Compound; System; Theory; Remark; net Nb atom uptake per ALD cycle at 200 °C [atoms/nm²]; net Si atom uptake per ALD cycle at 200 °C [atoms/nm²]
thermal ALD of NbSi2 on Si-terminated NbSi2(10-12) from NbH3Cp2, then SiCl4, then H2; doses: 10 Pa for 2 s then 100 Pa for 10 s then 100 Pa for 10 s, with 5 s purges; a mean-field microkinetic model on r2SCAN+rVV10//rev-vdW-DF2 (worse than guessing on published processes); "this model missed its lab check; the model has no sink for the precursor's carbon, so any that stays limits growth; saturation is unsure, as dense layers rebuild the surface; no growth of NbSi2, with solid Nb6C5 favoured; that may be false, as this functional puts deposition too far uphill"; 0.00; 0.00